## O vacancy with 2 N in place of 2 O beside it near the interface of Al2SiO5 on GaN(0001), 0.8 Å deep in a-Al<sub>2</sub>SiO<sub>5</sub> on Ga-face GaN (0001), interface 1
TASK results
remark: one site in one model; shallow levels aren't counted; involves a charge at which two N have bonded as N2 or its anion; the defect moves or rebonds away from this site; includes a wider rearrangement of the stack; its depth differs with its charge
charge state with minimum formation energy at the GaN VBM: 4 e
thermodynamically stable charge state at E<sub>F</sub> = E<sub>CBM</sub> in GaN: -2 e

## amorphous oxide of In and Zn in the atomic ratio 1:3, O atom (of a hydroxyl; neighbours Zn at 2.04 Å (which has 4 O), Zn at 2.07 Å (4 O), In at 2.31 Å (6 O); H at 1.005 Å; 1.01 Å from the defect) at interstitial H (charge +1; as a hydroxyl; nearest metals Zn at 2.2 Å, Zn at 2.5 Å, In at 2.7 Å, In at 2.8 Å and Zn at 2.8 Å)
r2SCAN ΔSCF results
remark: a learned potential made the glass; without the cell's charged background, about 0.2 eV higher per unit of positive charge
O 1s XPS binding energy shift vs. the mean over O atoms in the defect-free film: 1.41 eV

## amorphous oxide of Ga and Zn in the atomic ratio 1:5, O atom (bonded to 4 Zn; 3.06 Å from the defect) at an O vacancy holding one H (charge -1; as H on metal; the missing O was bonded to 4 Zn; nearest metals Zn at 1.6 Å, Zn at 1.8 Å, Zn at 1.8 Å, Zn at 2.5 Å and Zn at 3.4 Å)
DFT (r2SCAN) results
remark: such values missed their lab check; a learned potential made the glass; metals trap two of the electrons, and in HSE06 such forms are almost never as stable as charge +1; the sign means little, as η is near 1
NQCC C_Q for ¹⁷O: 3.07 MHz
η (EFG): 0.92

## normal Ge–Ge bond plus 2 extra H atoms near the interface of GeO<sub>2</sub> with Ge(001) (model 2), d<sub>int</sub> = 0.0 Å (in Ge, from interface #1)
DFT (r2SCAN) results
remark: one site in one model; the defect moves or rebonds away from this site; not checked against measurements
total detachment energy of 2 H to free atoms at unchanged charge state 0: 4.86 eV
binding energy w.r.t. 2 gas-phase H atoms (positive when bound), Fermi level at the valence band edge of Ge: 4.86 eV
binding energy vs. 2 free H atoms (bound if > 0), Fermi energy at the centre of the Ge gap: 4.86 eV
dissociation energy into 2 free H atoms, Fermi level at the CBM of Ge: 4.86 eV

## amorphous In-Ga-Zn-O (In:Ga:Zn = 1:3:2), In atom (bonded to 5 O at 2.05 to 2.15 Å), pristine, quenched model 8
r2SCAN with semicore states results
remark: such values missed their lab check, which had only other elements; a learned potential made the glass
¹¹⁵In C_Q: 318 MHz

## β-ZrF<sub>4</sub>(100) slab, reaction Zr* + 4 F* + 4 iPrOH(g) → Zr vacancy + Zr(OiPr)4(g) + 4 HF(g) at a top Zr atom (originally bonded to 6 F), A = 1.54 nm² per surface cell
RPBE//r2SCAN+rVV10 results
remark: r2SCAN+rVV10 missed its lab check on which materials etch
overall reaction energy, normalized per atom removed: 2.87 eV

## third transition state in the aqueous cleavage of the Si-N bond of Si(OH)F2-NHSiH3 (a cluster model of silicon nitride) by F⁻ with NH4⁺, 3 further explicit waters, etchant at 1 mol/L, its parts already together, associative path; at this point: H transfer
ωB97M-V/SMD//B3LYP-D4 results
Si-N Wiberg bond order (bond to the leaving group): 0.43
intrinsic atomic orbital (IAO) charge on the Si center: 1.98 e
intrinsic atomic orbital (IAO) charge of the departing nitrogen: -0.95 e

## Sc-O bond-breaking reaction in wet etching of Sc silicate by aqueous HF (cluster model Sc(OH)<sub>2</sub>(H<sub>2</sub>O)-OSi(OH)<sub>3</sub>), +3 explicit H₂O, c(etchant) = 1 mol/L, metal first coordinates the entering group, alternative to the most favorable path found
ωB97M-V/SMD//B3LYP-D4 results
remark: this method missed its lab check; the metal has fewer neighbors than in many solids, so may react far more easily than its film; the metal may hold too few waters; ωB97M-V's barriers on metals are below measured ones; forms with a further bridge, which can be much lower, were left out
ΔG‡(25 °C, largest rise from reactants or any earlier minimum): 55.6 kJ mol⁻¹

## cobalt (Co) (Fm-3m), pair of C atoms occupying interstitial sites, 108-atom host supercell
RPBE on rescaled r2SCAN geometries results
remark: not checked against measurements
maximum binding energy among the configurations examined (attraction positive): -0.026 eV

## Al-site-doped AlSb (F-43m) with 5.4×10²⁰ Zn atoms per cm³ (3.12% of that sublattice), periodically repeated neutral impurity, at the pure host's r2SCAN+rVV10 lattice constants, SOC not included
HSE06 on r2SCAN geometries results
remark: this method missed its lab check
m*<sub>h</sub>,opt: 0.411 mₑ
bare plasma frequency ω<sub>p</sub>: 1.34 eV

## amorphous In-Ga-Zn-O (In:Ga:Zn = 3:1:1), Ga atom (with a share of the trapped electrons; neighbours O at 1.87, 1.91 and 1.95 Å; nearest metal In at 2.63 Å; 1.64 Å from the defect) at an O vacancy with one H 4.0 Å away (charge -1; as H on metal; the missing O was bonded to 2 In and 2 Zn; the metals nearest to the vacant site are Ga at 1.6 Å, In at 1.6 Å, Zn at 2.1 Å, Ga at 3.2 Å and Zn at 3.4 Å)
DFT (r2SCAN) results
remark: a learned potential made the glass; it may ionize in a larger cell; metals trap two of the electrons, and in HSE06 such forms are almost never as stable as charge +1
increase in s-electron count within the atomic sphere relative to the same atom without the defect: 0.11

## ruthenium metal (Ru) (P6<sub>3</sub>/mmc), Rh randomly substituted for Ru, c = 25.0/100 per lattice site, no phonons, direction-averaged
PBEsol + Kubo-Greenwood results
ρ<sub>0</sub>: 10.5 μΩ-cm
ρ<sub>res</sub>/c (c = defect concentration): 0.42 μΩ cm per % of sites

## tantalum mononitride (TaN) (P-6m2), vacancy-mediated migration of Ge, N sublattice, paired with V_N, rich limits at the elemental references or the onset of spontaneous vacancy formation, other compounds not considered
RPBE on r2SCAN geometries results
remark: the same calculation in r2SCAN missed its lab check; may not be converged with the cell's size; diffusion in real samples may be far faster
activation energy for diffusion including vacancy formation in the tantalum-rich limit: 5.98 eV
activation energy for diffusion including vacancy formation in the nitrogen-rich limit: 7.87 eV

## a-La<sub>2</sub>O<sub>3</sub>, reaction La-O + H2 → La-H + H-O of one molecule with one La-O bond, for a single typical 2.31 Å bond, target La 5-fold coordinated by O, leaving O 4-fold by La at 98°, 103° and 124° to the bond
r2SCAN+rVV10 results
remark: not checked against measurements; a learned potential made the glass; other bonds change too; the search is unsure in glasses with a metal
pre-reactive complex energy relative to the separated reactants (free molecule and empty glass): 0.58 eV

## hydroxylated monoclinic ZrO<sub>2</sub> (-111) facet with 4.5 μ-OH groups per nm², N atom (bonded to 3 F, and to Zr of the surface) of intact adsorbed NF3, adsorbate coverage of 0.75 per nm²
r2SCAN ΔSCF on r2SCAN+rVV10 geometries results
remark: not checked against measurements; at best metastable, as a reacted form is lower; less sure, as electrons probably drifted into a level that the hole pulls down; functionals disagree widely
XPS chemical shift of N 1s vs. N bonded to 3 F in NF<sub>3</sub>(g): -2.03 eV
final-state term of ΔBE(N 1s) vs. gas-phase NF<sub>3</sub> (reference N bonded to 3 F): -2.66 eV

## Cl/Rh(111) with 12.1 Cl atoms nm⁻² adsorbed on the originally clean surface, removal of one surface atom as RhCl3(g), A = 0.75 nm² per surface cell
rev-vdW-DF2//r2SCAN+rVV10 results
remark: not checked against measurements; a rebuilt layer, which a real surface needn't reach; an upper bound; r2SCAN+rVV10's magnetism here may be an artefact
removal energy of the most easily removed site found, with surface species providing any ligands: 2.68 eV

## amorphous In-Ga-Zn oxide (In:Ga:Zn = 1:3:6), H atom (neighbours Ga at 1.64 Å (which has 3 O), Zn at 2.11 Å (3 O); nearest O at 2.62 and 2.77 Å) at an O vacancy holding one H (charge +1; as H on metal; the missing O was bonded to 1 Ga and 3 Zn; nearest metals Ga at 1.8 Å, Zn at 2.0 Å, Zn at 2.3 Å, Zn at 2.8 Å and Ga at 3.4 Å)
HSE06 on r2SCAN geometries results
remark: such values missed their lab check, which had only other elements; a learned potential made the glass
²H NMR quadrupolar coupling parameter C_Q: 0.069 MHz
η (EFG): 0.03

## amorphous Si<sub>3</sub>N<sub>4</sub> substrate covered with NH<sub>2</sub> at 4.3 per nm² and NH at 4.3 per nm², etch step (*N)Si(OH)3 + H2O(g) → *NH + Si(OH)4(g) (H2O breaking the last Si-N back bond, with a neighbouring group of the surface as the proton's relay; once the site has reacted with 2 H2O), reacting Si initially has nearest neighbors O at 1.62, 1.64 and 1.64 Å and N at 1.75 Å and loses its bond to the one at 1.75 Å, 1.16 nm² cell
r2SCAN+rVV10 results
remark: its edge-sharing tetrahedra may be unusually reactive; one patch of a glass that a learned potential made; one site of one small amorphous model; the surface is metastable, as it has a lower form
E<sub>HOMO</sub> of the reacted slab (E<sub>vac</sub> = 0, any gas product removed): -4.65 eV
lowest unoccupied eigenvalue of the reacted slab, referenced to the vacuum level, with no gas-phase products present: -0.78 eV
post-reaction outward dipole of the simulation cell minus that of the pre-reaction surface (any gas-phase product excluded): 0.43 e Å

## zinc-blende GaAs (F-43m), Sb on Ga's site, net spin 1 μB at charge +1 and 0 μB at charge 0
HISS results
remark: such values missed their lab check
vertical luminescence energy for conduction-band electron capture, initial defect charge +1: 0.22 eV
optical ionization energy (vertical) for electron detrapping from charge 0: 0.55 eV
vertical emission energy for radiative hole capture at charge state 0: 1.17 eV
vertical excitation energy from the VBM to the defect level, initial charge state +1: 1.49 eV

## a shorted capacitor of polar (Pca21) HfO2 (001) between Ti-ended TiN(111) electrodes, 8 cation planes thick, rock-salt TiN strained to fit the film, abrupt single-domain model, polarization counted from cubic fluorite, with 1/2 O added for each outermost cation at its top interface
PBEsol on r2SCAN+rVV10 geometries results
remark: not checked against measurements; such voltages were far off in lab checks, mostly with the wrong sign
internal bias voltage at zero displacement field (top minus bottom electron barrier height): -0.21 V

## decomposition of adsorbed SiHCH<sub>3</sub> to adsorbed CH<sub>3</sub> and adsorbed SiH on Si/Ti-terminated Ti<sub>5</sub>Si<sub>3</sub>(0001)
RPBE//rev-vdW-DF2 results
remark: the program warned about an electronic state; the barrier may be too low, as DFT didn't follow the whole path
E<sub>TS</sub> − E<sub>IS</sub>, with the adsorbed reactant as initial state: 1.08 eV

## 4H-silicon carbide, F in an interstitial position complexed with a vanadium atom occupying a Si lattice site, 4H polytype, charge -2, spin 1, on the hexagonal site of Si, about Cs symmetry, nucleus: F with 2 Si at 1.86 Å and 1 V at 1.92 Å, part of the defect, 1.92 Å from the atom with the most spin
hybrid DFT (HSE06) results
remark: in a test radical the isotropic part was over 25% off the all-electron value
smallest-magnitude ¹⁹F HFC tensor principal component: -5.66 MHz
¹⁹F principal hyperfine coupling constant (intermediate in magnitude): 6.15 MHz
principal value of A(¹⁹F) with the largest magnitude: -16.2 MHz
core-electron contribution A<sub>1c</sub> to the ¹⁹F Fermi contact term: -1.95 MHz

## HfS2 (P-3m1) with Br on 2.08% of the S sites (6.2×10²⁰ cm⁻³), bulk layered crystal, periodic array of neutral dopants, at the undoped r2SCAN+rVV10 lattice, no spin-orbit coupling
HSE06 on r2SCAN+rVV10 geometries results
remark: not checked against measurements
E<sub>F</sub> − E<sub>C</sub> (rigid-band approximation, undoped host at the same electron concentration): 0.112 eV
N(E<sub>F</sub>) of the undoped host with rigid bands filled to the same electron concentration: 9.9e+21 per eV per cm³

## rutile GeO<sub>2</sub>:F (P42/mnm) with F_O on 1.04% of O sites, 7.5×10²⁰ cm⁻³, neutral dopants in a periodic supercell, undoped r2SCAN lattice parameters, without SOC
TASK on r2SCAN geometries results
remark: the same calculation in HSE06 missed its lab check
theoretical band gap change of the undoped host at the same electron concentration in a jellium background: -0.006 eV
shift of the absorption edge to higher energy in the dopant-free host with the same number of extra electrons in jellium: 0.987 eV
Drude effective mass of the pure host with as many conduction electrons on a homogeneous positive background: 0.427 mₑ
bare plasma frequency ω<sub>p</sub> of the dopant-free host with equally many electrons in jellium: 1.55 eV